DFT results

PBE+D3(BJ) gives 1T-TiSe2 in P-3m1 (at 2 GPa) a ρλ perpendicular to the c-axis of 21.86 10⁻¹⁶ Ω m² and a ρλ product along [001] of 44.80 10⁻¹⁶ Ω m².
PBEsol predicts that L10 PdZn in P4/mmm has a ρλ perpendicular to the c-axis of 14.88 10⁻¹⁶ Ω m² and a ρλ product along [001] of 7.220 10⁻¹⁶ Ω m².
PBEsol predicts that TaMo₂ in I4/mmm has a ρλ perpendicular to the c-axis of 8.312 10⁻¹⁶ Ω m² and a ρλ product along [001] of 9.412 10⁻¹⁶ Ω m².
PBEsol gives Pt₃Cu in P-6m2 a ρλ perpendicular to the c-axis of 4.809 10⁻¹⁶ Ω m² and a ρλ product along [001] of 8.289 10⁻¹⁶ Ω m².
PBE predicts that NiRu in P4/mmm has a ρλ perpendicular to the c-axis of 4.419 10⁻¹⁶ Ω m² and a ρλ product along [001] of 4.543 10⁻¹⁶ Ω m².
PBE predicts that TiMoN in R3m (lattice parameters set to TiMoC values) has a ρλ perpendicular to the c-axis of 12.09 10⁻¹⁶ Ω m² and a ρλ product along [001] of 12.69 10⁻¹⁶ Ω m².
PBEsol predicts that α-Zr in P6₃/mmc has a ρλ perpendicular to the c-axis of 14.81 10⁻¹⁶ Ω m² and a ρλ product along [001] of 9.388 10⁻¹⁶ Ω m².
PBE gives AgAl₃ in P-6m2 a ρλ perpendicular to the c-axis of 8.066 10⁻¹⁶ Ω m² and a ρλ product along [001] of 8.194 10⁻¹⁶ Ω m².
PBEsol gives BiCuCoSn in P3m1 a ρλ perpendicular to the c-axis of 9.190 10⁻¹⁶ Ω m² and a ρλ product along [001] of 20.45 10⁻¹⁶ Ω m².
PBEsol gives TiSi₂ in I4/mmm (lattice parameters set to TiAl₂ values) a ρλ perpendicular to the c-axis of 7.999 10⁻¹⁶ Ω m² and a ρλ product along [001] of 7.497 10⁻¹⁶ Ω m².
PBE predicts that WNiCuAl in P4mm (lattice parameters set to TiNiCuAl values) has a ρλ perpendicular to the c-axis of 8.453 10⁻¹⁶ Ω m² and a ρλ product along [001] of 12.40 10⁻¹⁶ Ω m².
PBE predicts that ZrWC in P3m1 has a ρλ perpendicular to the c-axis of 45.29 10⁻¹⁶ Ω m², a ρλ product along [001] of 43.87 10⁻¹⁶ Ω m², an isotropic Poisson ratio (VRH) of 0.334, an aggregate compressional wave velocity VP of 5.470 km/s, a vt (polycrystal) of 2.729 km/s and a θD from the mean sound velocity of 373.9 K.
PBEsol predicts that Au₂AgIn in P3m1 has a ρλ perpendicular to the c-axis of 11.55 10⁻¹⁶ Ω m² and a ρλ product along [001] of 12.83 10⁻¹⁶ Ω m².
PBEsol gives hexagonal close-packed Li a ρλ perpendicular to the c-axis of 9.383 10⁻¹⁶ Ω m², a ρλ product along [001] of 9.915 10⁻¹⁶ Ω m² and an energy relative to bcc of -1.88 meV per atom.
PBE+D3(BJ) predicts that NbTe₂ in R3m has a ρλ perpendicular to the c-axis of 13.59 10⁻¹⁶ Ω m² and a ρλ product along [001] of 163.6 10⁻¹⁶ Ω m².
PBE predicts that Ca₂N in R-3m (1.5 GPa) has a ρλ perpendicular to the c-axis of 21.83 10⁻¹⁶ Ω m² and a ρλ product along [001] of 212.1 10⁻¹⁶ Ω m².
PBE gives WMoN in R3m a ρλ perpendicular to the c-axis of 9.729 10⁻¹⁶ Ω m² and a ρλ product along [001] of 13.43 10⁻¹⁶ Ω m².
PBE gives AgNiSn₂ in P-3m1 a ρλ perpendicular to the c-axis of 9.448 10⁻¹⁶ Ω m² and a ρλ product along [001] of 16.04 10⁻¹⁶ Ω m².
PBEsol gives NbTiN₂ in P-6m2 a ρλ perpendicular to the c-axis of 15.61 10⁻¹⁶ Ω m² and a ρλ product along [001] of 6.758 10⁻¹⁶ Ω m².
PBEsol gives CNb2 in P-3m1 a ρλ perpendicular to the c-axis of 18.75 10⁻¹⁶ Ω m², a ρλ product along [001] of 19.39 10⁻¹⁶ Ω m², an isotropic Poisson ratio (VRH) of 0.387, an aggregate compressional wave velocity VP of 6.262 km/s, a vt (polycrystal) of 2.693 km/s and a θD from the mean sound velocity of 377.8 K. Experimentally, CNb2 (phase not stated) has a Debye temperature of 411 K.
LAK gives WC-type MoP a ρλ perpendicular to the c-axis of 13.47 10⁻¹⁶ Ω m² and a ρλ product along [001] of 9.290 10⁻¹⁶ Ω m².
PBE predicts that HfNbCN in P3m1 (lattice parameters set to HfZrCN values) has a ρλ perpendicular to the c-axis of 45.38 10⁻¹⁶ Ω m² and a ρλ product along [001] of 17.96 10⁻¹⁶ Ω m².
PBEsol gives WIrCoAl in P4mm a ρλ perpendicular to the c-axis of 13.90 10⁻¹⁶ Ω m².
PBE+D3(BJ) gives 1T-TaSe2 in P-3m1 a ρλ perpendicular to the c-axis of 11.28 10⁻¹⁶ Ω m², a ρλ product along [001] of 28.24 10⁻¹⁶ Ω m² and an energy difference ΔE with respect to the trigonal prismatic 2H phase of 9.66 meV per atom.